FeRu5Al6 (Immm)
functional: r²SCAN
Fe 3d PDOS per atom integrated over occupied states: 6.6
Fe 3d-band center vs. E_F (occupied states): -3.39 eV
Ru 4d PDOS per atom integrated over occupied states: 7.7
Ru 4d-band center vs. E_F (occupied states): -2.31 eV
Al 3p PDOS per atom integrated over occupied states: 2.0
Al 3p-band center vs. E_F (occupied states): -3.91 eV

Rb2SnSbH (P21/m)
functional: r²SCAN+rVV10
hole effective mass m_h* at 4° from [001]: 0.27 mₑ
hole mass along the b-axis: 1.1 mₑ
valence-band hole effective mass at an angle of 4° to the reciprocal axis a*: 1.6 mₑ

Ag6AlSb (P4/mmm)
functional: r²SCAN
Im ε_inter at ħω = 3 eV: 11
Im ε_inter at ħω = 5 eV: 5.0

LaY2Pt (Pnma)
functional: r²SCAN
magnetic moment at the La site: 0.08 Bohr magnetons
magnetic moment at the Y site: 0.08 Bohr magnetons

Ba4VN4 (P-1)
functional: r²SCAN
electron DOS mass m_de: 1.3 mₑ
effective density of states at the conduction band edge at 300 K: 3.7e+19 cm^-3
energy separation to the next conduction band: 0.12 eV
effective mass of a hole (m*_h): 1.0 mₑ
hole DOS mass m_dh: 2.1 mₑ
N_v at 300 K: 7.7e+19 cm^-3

Pd8As2S (C2/m)
functional: r²SCAN
mean Bader charge on palladium atoms: 0.00 e
mean Bader charge on arsenic atoms: 0.20 e
mean Bader charge on sulfur atoms: -0.42 e

Sc6Ag5Ga (Cmmm)
functional: r²SCAN
bare intraband plasma frequency ħω_p: 3.67 eV
smallest principal value of unscreened ħω_p: 3.54 eV
lowest-energy plasmon: 11.43 eV
localized surface plasmon resonance quality factor −ε_1/ε_2 at 633 nm: 0.15
solar energy absorption of an opaque layer: 45 %
VLT (10 nm film): 45 %

Ba4Y2Cu7O15 (Y247) (Cmmm)
functional: r²SCAN
N_5d(E_F) of Ba in states/(eV·Ba atom): 0.013
N_4d(E_F) of Y in states/(eV·Y atom): 0.008
N_3d(E_F) of Cu in states/(eV·Cu atom): 0.29
N_2p(E_F) of O in states/(eV·O atom): 0.16

Ni2CuZn6 (P-3m1)
functional: r²SCAN
N_3d(E_F) of Ni in states/(eV·Ni atom): 0.59
N_3d(E_F) of Cu in states/(eV·Cu atom): 0.10
N_3d(E_F) of Zn in states/(eV·Zn atom): 0.008

CuZnP2O7 (P-1)
functional: r²SCAN
elastic shear modulus: 53.4 GPa
Young's modulus: 141 GPa
Poisson's coefficient ν: 0.31
mass per unit volume: 4.23 g/cm³
K: 115 GPa
Ranganathan–Ostoja-Starzewski anisotropy index: 1.2

Zr2PdBe2 (P4/mbm)
functional: r²SCAN
real part of the dielectric function at 633 nm: -2.6
imaginary permittivity ε″ at 633 nm: 25

MgGaSn4 (P21/c)
functional: r²SCAN
absorption cross section per unit volume of a small sphere in water from 400 to 700 nm: 6.0 μm²/μm³
absorption cross section per unit volume of a small sphere in water from 700 to 1350 nm: 1.6 μm²/μm³

InGa4Sn (P6/mmm)
functional: r²SCAN
shortest Ga–Ga bond length: 2.49 Å
distance between the nearest gallium and tin atoms: 3.24 Å
distance between the nearest indium and gallium atoms: 3.26 Å

K2EuNb5O15 (Pbam)
functional: r²SCAN shifted to the HSE06 gap
n_∞: 2.12
electronic contribution to the dielectric constant: 4.51
n(589 nm): 2.19
long-wavelength Δn: 0.034
birefringence Δn at 589 nm: 0.047
absorption threshold for vertical transitions at α = 1 μm⁻¹: 2.87 eV

Na3Cr3MoO8 (C2/m)
functional: r²SCAN+U
distance between the nearest chromium and oxygen atoms: 2.00 Å
distance between the nearest molybdenum and oxygen atoms: 2.01 Å
distance between the nearest sodium and oxygen atoms: 2.38 Å

ZrFe2Pd8 (C2/m)
functional: r²SCAN
magnetic moment at the Zr site: -0.12 Bohr magnetons
magnetic moment at the Fe site: 3.46 Bohr magnetons

Bi3Ga5O12 (Ia-3d)
functional: r²SCAN
mean Bader charge on bismuth atoms: 2.00 e
mean Bader charge on gallium atoms: 1.95 e
mean Bader charge on oxygen atoms: -1.31 e

NbCoRh (Ima2)
functional: r²SCAN
V/N: 14.1 Å³ per atom

Nb14WMo (Cmmm)
functional: r²SCAN
V/N: 17.7 Å³ per atom

SrIrSb2 (Immm)
functional: r²SCAN+rVV10
ΔH_f: -0.70 eV atom⁻¹

EuPb3 (Pm-3m)
functional: r²SCAN
highest spin moment in any atom-centred sphere: 6.91 Bohr magnetons

FeNi2 (Cmcm)
functional: r²SCAN
hyperbolic window width: 0.00 eV
average interband ε₂ between 800 and 2500 nm: 33

Ca3AuSi3 (C2/m)
functional: r²SCAN
average interband ε₂ between 800 and 2500 nm: 11

Sr7Ru4O19 (C2/m)
functional: r²SCAN
Ru 4d PDOS per atom integrated over occupied states: 5.4
Ru 4d-band center vs. E_F (occupied states): -5.12 eV
O 2p PDOS per atom integrated over occupied states: 4.9
O 2p-band center vs. E_F (occupied states): -2.99 eV